{"formula": "indium gallium oxide (amorphous, 2 In per 1 Ga)", "case": "O atom (bonded to 1 In and 2 Ga; 3.09 Å from the defect) at interstitial H (charge -1; as H on metal; nearest metals Ga at 1.6 Å, In at 2.5 Å, In at 2.8 Å, In at 3.0 Å and Ga at 3.2 Å)", "xc": "r²SCAN", "remark": "not checked against measurements; a learned potential made the glass; usually not the lowest form at this charge; without the cell's charged background, about 0.2 eV higher per unit of positive charge; with the core hole its sign may differ", "O 1s BE shift (initial state only) vs. mean O BE of the defect-free film [eV]": 0.06, "O 1s binding energy shift in the initial-state approximation, relative to the same atom without the defect [eV]": -0.15}
{"formula": "amorphous phase of In-Ga-Zn-O with 2:1:3 cation stoichiometry", "case": "O atom (bonded to 1 In and 2 Ga; 2.97 Å from the defect) at interstitial H (charge +1; as a hydroxyl; nearest metals Zn at 2.4 Å, Zn at 2.5 Å, In at 2.5 Å, Ga at 2.7 Å and In at 2.7 Å)", "xc": "r²SCAN", "remark": "not checked against measurements; a learned potential made the glass; includes a lasting rearrangement of the glass; without the cell's charged background, about 0.2 eV higher per unit of positive charge; with the core hole its sign may differ", "O 1s BE shift (initial state only) vs. mean O BE of the defect-free film [eV]": -0.02, "O 1s binding energy shift in the initial-state approximation, relative to the same atom without the defect [eV]": -0.05}
{"formula": "amorphous phase of In-Ga-Zn-O with 5:1:6 cation stoichiometry", "case": "O atom (bonded to 2 In and 2 Zn; 4.00 Å from the defect) at interstitial H (charge -1; as a hydroxyl; nearest metals Zn at 2.4 Å, Zn at 2.4 Å, In at 2.6 Å, In at 2.7 Å and Ga at 3.1 Å)", "xc": "r²SCAN", "remark": "not checked against measurements; a learned potential made the glass; it may ionize in a larger cell; metals trap two of the electrons, and in HSE06 such forms are almost never as stable as charge +1; without the cell's charged background, about 0.2 eV higher per unit of positive charge; with the core hole its sign may differ", "O 1s BE shift (initial state only) vs. mean O BE of the defect-free film [eV]": 0.07, "O 1s binding energy shift in the initial-state approximation, relative to the same atom without the defect [eV]": 0.14}
{"formula": "amorphous phase of In-Ga-Zn-O with 3:1:1 cation stoichiometry", "case": "O atom (bonded to 4 In; 2.47 Å from the defect) at an O vacancy holding one H (charge -1; as H on metal; the missing O was bonded to 3 In and 1 Ga; nearest metals Ga at 1.6 Å, In at 1.8 Å, In at 2.3 Å, In at 2.7 Å and In at 3.4 Å)", "xc": "r²SCAN", "remark": "not checked against measurements; a learned potential made the glass; metals trap two of the electrons, and in HSE06 such forms are almost never as stable as charge +1; without the cell's charged background, about 0.2 eV higher per unit of positive charge; with the core hole its sign may differ", "O 1s BE shift (initial state only) vs. mean O BE of the defect-free film [eV]": -0.01, "O 1s binding energy shift in the initial-state approximation, relative to the same atom without the defect [eV]": -0.41}
{"formula": "melt-quenched amorphous InGaZnO4 (quench rate 3 K/ps)", "case": "O atom (bonded to 3 In and 1 Ga; 3.21 Å from the defect) at an O vacancy (charge +2; the missing O was bonded to 2 In and 1 Ga; nearest metals In at 2.0 Å, Ga at 2.1 Å, Ga at 2.5 Å, In at 2.7 Å and Ga at 3.3 Å)", "xc": "r²SCAN", "remark": "not checked against measurements; a learned potential made the glass; without the cell's charged background, about 0.2 eV higher per unit of positive charge; with the core hole its sign may differ", "O 1s BE shift (initial state only) vs. mean O BE of the defect-free film [eV]": 0.13, "O 1s binding energy shift in the initial-state approximation, relative to the same atom without the defect [eV]": -0.08}
{"formula": "amorphous phase of In-Ga-Zn-O with 3:2:1 cation stoichiometry", "case": "O atom (bonded to 2 Ga and 1 Zn; 3.62 Å from the defect) at an O vacancy (charge +2; the missing O was bonded to 2 In, 1 Ga and 1 Zn; nearest metals In at 2.3 Å, In at 2.3 Å, Ga at 2.3 Å, Zn at 2.4 Å and Ga at 3.6 Å)", "xc": "r²SCAN", "remark": "not checked against measurements; a learned potential made the glass; includes a lasting rearrangement of the glass; without the cell's charged background, about 0.2 eV higher per unit of positive charge; with the core hole its sign may differ", "O 1s BE shift (initial state only) vs. mean O BE of the defect-free film [eV]": 0.36, "O 1s binding energy shift in the initial-state approximation, relative to the same atom without the defect [eV]": 0.05}
{"formula": "amorphous In-Ga-Zn oxide (In:Ga:Zn = 1:2:1)", "case": "O atom (bonded to 1 In and 2 Ga; 3.10 Å from the defect) at an O vacancy with one H 3.3 Å away (charge -1; as H on metal; the missing O was bonded to 2 Ga and 1 Zn; the metals nearest to the vacant site are In at 1.5 Å, Ga at 1.8 Å, Zn at 2.1 Å, In at 3.2 Å and Ga at 3.3 Å)", "xc": "r²SCAN", "remark": "not checked against measurements; a learned potential made the glass; metals trap two of the electrons, and in HSE06 such forms are almost never as stable as charge +1; without the cell's charged background, about 0.2 eV higher per unit of positive charge; with the core hole its sign may differ", "O 1s BE shift (initial state only) vs. mean O BE of the defect-free film [eV]": -0.40, "O 1s binding energy shift in the initial-state approximation, relative to the same atom without the defect [eV]": -0.17}
{"formula": "indium zinc oxide (amorphous, 5 In per 1 Zn)", "case": "O atom (bonded to 3 In; 3.73 Å from the defect) at interstitial H (charge -1; as a hydroxyl; nearest metals Zn at 2.2 Å, In at 2.3 Å, In at 2.6 Å, In at 2.8 Å and In at 3.4 Å)", "xc": "r²SCAN", "remark": "not checked against measurements; a learned potential made the glass; it may ionize in a larger cell; metals trap two of the electrons, and in HSE06 such forms are almost never as stable as charge +1; without the cell's charged background, about 0.2 eV higher per unit of positive charge; with the core hole its sign may differ", "O 1s BE shift (initial state only) vs. mean O BE of the defect-free film [eV]": -0.87, "O 1s binding energy shift in the initial-state approximation, relative to the same atom without the defect [eV]": -0.02}
{"formula": "indium zinc oxide (amorphous, 1 In per 3 Zn)", "case": "O atom (bonded to 1 In and 3 Zn; 3.37 Å from the defect) at an O vacancy (charge +2; the missing O was bonded to 4 Zn; nearest metals Zn at 1.9 Å, Zn at 2.1 Å, Zn at 2.4 Å, Zn at 2.9 Å and Zn at 2.9 Å)", "xc": "r²SCAN", "remark": "not checked against measurements; a learned potential made the glass; without the cell's charged background, about 0.2 eV higher per unit of positive charge; with the core hole its sign may differ", "O 1s BE shift (initial state only) vs. mean O BE of the defect-free film [eV]": 0.24, "O 1s binding energy shift in the initial-state approximation, relative to the same atom without the defect [eV]": 0.15}
{"formula": "amorphous Ga-Zn oxide (Ga:Zn = 2:1)", "case": "O atom (neighbours Ga at 1.79 Å (which has 4 O), Ga at 1.82 Å (5 O); 3.53 Å from the defect) at an O vacancy with one H 3.0 Å away (charge -1; as H on metal; the missing O was bonded to 2 Ga and 2 Zn; the metals nearest to the vacant site are Ga at 1.1 Å, Ga at 1.7 Å, Zn at 2.5 Å, Ga at 3.2 Å and Zn at 3.4 Å)", "xc": "r²SCAN", "remark": "not checked against measurements; a learned potential made the glass; metals trap two of the electrons; includes a lasting rearrangement of the glass; without the cell's charged background, about 0.2 eV higher per unit of positive charge; with the core hole its sign may differ", "O 1s BE shift (initial state only) vs. mean O BE of the defect-free film [eV]": -0.98, "O 1s binding energy shift in the initial-state approximation, relative to the same atom without the defect [eV]": -0.75}
{"formula": "amorphous phase of In-Ga-Zn-O with 1:1:4 cation stoichiometry", "case": "O atom (of a hydroxyl; neighbours Zn at 1.93 Å (which has 4 O), In at 2.22 Å (7 O); H at 0.965 Å; 0.97 Å from the defect) at interstitial H (charge -1; as a hydroxyl; nearest metals Zn at 2.5 Å, In at 2.6 Å, Zn at 2.9 Å, In at 2.9 Å and Zn at 3.4 Å)", "xc": "r²SCAN", "remark": "not checked against measurements; a learned potential made the glass; metals trap two of the electrons, and in HSE06 such forms are almost never as stable as charge +1; includes a lasting rearrangement of the glass; without the cell's charged background, about 0.2 eV higher per unit of positive charge; with the core hole its sign may differ", "O 1s BE shift (initial state only) vs. mean O BE of the defect-free film [eV]": 0.56, "O 1s binding energy shift in the initial-state approximation, relative to the same atom without the defect [eV]": -0.23}
{"formula": "gallium zinc oxide (amorphous, 1 Ga per 1 Zn)", "case": "O atom (bonded to 2 Ga and 1 Zn; 3.15 Å from the defect) at an O vacancy (charge +2; the missing O was bonded to 3 Ga; nearest metals Ga at 1.8 Å, Ga at 1.8 Å, Ga at 2.3 Å, Zn at 3.3 Å and Zn at 3.4 Å)", "xc": "r²SCAN", "remark": "not checked against measurements; a learned potential made the glass; includes a lasting rearrangement of the glass; without the cell's charged background, about 0.2 eV higher per unit of positive charge; with the core hole its sign may differ", "O 1s BE shift (initial state only) vs. mean O BE of the defect-free film [eV]": 0.09, "O 1s binding energy shift in the initial-state approximation, relative to the same atom without the defect [eV]": 0.31}
{"formula": "gallium zinc oxide (amorphous, 1 Ga per 2 Zn)", "case": "O atom (bonded to 1 Ga and 3 Zn; 3.96 Å from the defect) at interstitial H (charge -1; as a hydroxyl; nearest metals Zn at 2.2 Å, Zn at 2.4 Å, Zn at 2.4 Å, Zn at 2.5 Å and Zn at 2.6 Å)", "xc": "r²SCAN", "remark": "not checked against measurements; a learned potential made the glass; metals trap two of the electrons, and in HSE06 such forms are almost never as stable as charge +1; includes a lasting rearrangement of the glass; without the cell's charged background, about 0.2 eV higher per unit of positive charge; with the core hole its sign may differ", "O 1s BE shift (initial state only) vs. mean O BE of the defect-free film [eV]": -0.28, "O 1s binding energy shift in the initial-state approximation, relative to the same atom without the defect [eV]": -0.29}
{"formula": "gallium zinc oxide (amorphous, 1 Ga per 5 Zn)", "case": "O atom (of a hydroxyl; neighbours Zn at 1.94 Å (which has 4 O), Zn at 2.02 Å (4 O), Zn at 2.12 Å (4 O); H at 0.975 Å; 0.97 Å from the defect) at an O vacancy holding two H (charge +2; as one H on metal and a hydroxyl; the missing O was bonded to 1 Ga and 3 Zn; nearest metals Ga at 1.7 Å, Zn at 2.1 Å, Zn at 2.1 Å, Zn at 2.3 Å and Zn at 3.4 Å)", "xc": "r²SCAN", "remark": "not checked against measurements; a learned potential made the glass; without the cell's charged background, about 0.2 eV higher per unit of positive charge; with the core hole its sign may differ", "O 1s BE shift (initial state only) vs. mean O BE of the defect-free film [eV]": 1.01, "O 1s binding energy shift in the initial-state approximation, relative to the same atom without the defect [eV]": 1.45}
{"formula": "amorphous Ga2O3", "case": "O atom (bonded to 3 Ga; 2.95 Å from the defect) at an O vacancy holding two H (charge +2; as one H on metal and a hydroxyl; the missing O was bonded to 3 Ga; nearest metals Ga at 1.8 Å, Ga at 1.8 Å, Ga at 2.3 Å, Ga at 2.9 Å and Ga at 3.3 Å)", "xc": "r²SCAN", "remark": "not checked against measurements; a learned potential made the glass; without the cell's charged background, about 0.2 eV higher per unit of positive charge; with the core hole its sign may differ", "O 1s BE shift (initial state only) vs. mean O BE of the defect-free film [eV]": -0.29, "O 1s binding energy shift in the initial-state approximation, relative to the same atom without the defect [eV]": 0.66}
{"formula": "amorphous In-Ga-Zn oxide (In:Ga:Zn = 3:1:2)", "case": "O atom (bonded to 3 In and 1 Ga; 3.10 Å from the defect) at an O vacancy with one H 2.8 Å away (charge -1; as H on metal; the missing O was bonded to 1 In, 1 Ga and 2 Zn; the metals nearest to the vacant site are Ga at 1.5 Å, In at 1.8 Å, Zn at 2.7 Å, Zn at 2.9 Å and Zn at 3.0 Å)", "xc": "r²SCAN", "remark": "not checked against measurements; a learned potential made the glass; it may ionize in a larger cell; metals trap two of the electrons, and in HSE06 such forms are almost never as stable as charge +1; without the cell's charged background, about 0.2 eV higher per unit of positive charge; with the core hole its sign may differ", "O 1s BE shift (initial state only) vs. mean O BE of the defect-free film [eV]": 0.47, "O 1s binding energy shift in the initial-state approximation, relative to the same atom without the defect [eV]": 0.09}
{"formula": "indium zinc oxide (amorphous, 2 In per 1 Zn)", "case": "O atom (neighbours In at 2.05 Å (which has 5 O), In at 2.13 Å (4 O), In at 2.19 Å (5 O); 3.24 Å from the defect) at an O vacancy (charge 0; the missing O was bonded to 3 In and 1 Zn; nearest metals In at 2.0 Å, In at 2.1 Å, In at 2.5 Å, Zn at 2.8 Å and In at 3.0 Å)", "xc": "r²SCAN", "remark": "not checked against measurements; a learned potential made the glass; it may ionize in a larger cell; with the core hole its sign may differ", "O 1s BE shift (initial state only) vs. mean O BE of the defect-free film [eV]": -0.04, "O 1s binding energy shift in the initial-state approximation, relative to the same atom without the defect [eV]": -0.57}
{"formula": "indium gallium oxide (amorphous, 1 In per 2 Ga)", "case": "O atom (bonded to 1 In and 2 Ga; 2.50 Å from the defect) at an O vacancy (charge +2; the missing O was bonded to 1 In and 3 Ga; nearest metals Ga at 1.8 Å, Ga at 2.3 Å, In at 2.8 Å, Ga at 3.2 Å and Ga at 3.5 Å)", "xc": "r²SCAN", "remark": "not checked against measurements; a learned potential made the glass; without the cell's charged background, about 0.2 eV higher per unit of positive charge; with the core hole its sign may differ", "O 1s BE shift (initial state only) vs. mean O BE of the defect-free film [eV]": 0.36, "O 1s binding energy shift in the initial-state approximation, relative to the same atom without the defect [eV]": 0.02}
{"formula": "amorphous In-Ga-Zn oxide (In:Ga:Zn = 4:1:1)", "case": "O atom (bonded to 3 In and 1 Ga; 3.84 Å from the defect) at an O vacancy holding one H (charge -1; as H on metal; the missing O was bonded to 4 In; nearest metals In at 1.6 Å, In at 2.0 Å, In at 2.3 Å, In at 2.7 Å and In at 3.8 Å)", "xc": "r²SCAN", "remark": "not checked against measurements; a learned potential made the glass; it may ionize in a larger cell; metals trap two of the electrons, and in HSE06 such forms are almost never as stable as charge +1; without the cell's charged background, about 0.2 eV higher per unit of positive charge; with the core hole its sign may differ", "O 1s BE shift (initial state only) vs. mean O BE of the defect-free film [eV]": 0.15, "O 1s binding energy shift in the initial-state approximation, relative to the same atom without the defect [eV]": -0.24}
{"formula": "indium zinc oxide (amorphous, 1 In per 5 Zn)", "case": "O atom (bonded to 1 In and 3 Zn; 2.82 Å from the defect) at two interstitial H from a split H2 (charge 0; as one H on metal and a hydroxyl; the metals nearest to either H are Zn at 1.7 Å, Zn at 1.7 Å, Zn at 2.3 Å, Zn at 2.4 Å and Zn at 2.6 Å)", "xc": "r²SCAN", "remark": "not checked against measurements; a learned potential made the glass; with the core hole its sign may differ", "O 1s BE shift (initial state only) vs. mean O BE of the defect-free film [eV]": -0.13, "O 1s binding energy shift in the initial-state approximation, relative to the same atom without the defect [eV]": -0.01}
{"formula": "indium zinc oxide (amorphous, 1 In per 1 Zn)", "case": "O atom (neighbours In at 2.05 Å (which has 4 O), In at 2.06 Å (5 O), In at 2.15 Å (6 O); 3.3 Å from the defect) at an O vacancy (charge +2; the missing O was bonded to 4 In; nearest metals In at 2.3 Å, In at 2.5 Å, In at 2.7 Å, In at 2.8 Å and Zn at 3.1 Å)", "xc": "r²SCAN", "remark": "not checked against measurements; a learned potential made the glass; includes a lasting rearrangement of the glass; without the cell's charged background, about 0.2 eV higher per unit of positive charge; with the core hole its sign may differ", "O 1s BE shift (initial state only) vs. mean O BE of the defect-free film [eV]": 0.26, "O 1s binding energy shift in the initial-state approximation, relative to the same atom without the defect [eV]": 0.49}
{"formula": "indium zinc oxide (amorphous, 1 In per 2 Zn)", "case": "O atom (bonded to 3 In and 1 Zn; 3.39 Å from the defect) at interstitial H (charge -1; as a hydroxyl; nearest metals Zn at 2.4 Å, Zn at 2.4 Å, In at 2.6 Å, In at 2.7 Å and Zn at 2.7 Å)", "xc": "r²SCAN", "remark": "not checked against measurements; a learned potential made the glass; it may ionize in a larger cell; metals trap two of the electrons, and in HSE06 such forms are almost never as stable as charge +1; includes a lasting rearrangement of the glass; without the cell's charged background, about 0.2 eV higher per unit of positive charge; with the core hole its sign may differ", "O 1s BE shift (initial state only) vs. mean O BE of the defect-free film [eV]": 0.05, "O 1s binding energy shift in the initial-state approximation, relative to the same atom without the defect [eV]": -0.17}
{"formula": "amorphous phase of In-Ga-Zn-O with 10:1:1 cation stoichiometry", "case": "O atom (bonded to 4 In; 3.03 Å from the defect) at interstitial H (charge +1; as a hydroxyl; nearest metals In at 2.6 Å, In at 2.6 Å, Zn at 2.7 Å, In at 2.8 Å and In at 3.3 Å)", "xc": "r²SCAN", "remark": "not checked against measurements; a learned potential made the glass; without the cell's charged background, about 0.2 eV higher per unit of positive charge; with the core hole its sign may differ", "O 1s BE shift (initial state only) vs. mean O BE of the defect-free film [eV]": 0.04, "O 1s binding energy shift in the initial-state approximation, relative to the same atom without the defect [eV]": 0.03}
{"formula": "indium gallium oxide (amorphous, 1 In per 1 Ga)", "case": "O atom (bonded to 2 In and 1 Ga; 3.18 Å from the defect) at an O vacancy holding two H (charge 0; as two H on metals; the missing O was bonded to 2 In and 1 Ga; nearest metals Ga at 1.7 Å, In at 2.2 Å, In at 2.2 Å, In at 3.6 Å and Ga at 3.7 Å)", "xc": "r²SCAN", "remark": "not checked against measurements; a learned potential made the glass; with the core hole its sign may differ", "O 1s BE shift (initial state only) vs. mean O BE of the defect-free film [eV]": -0.42, "O 1s binding energy shift in the initial-state approximation, relative to the same atom without the defect [eV]": -0.14}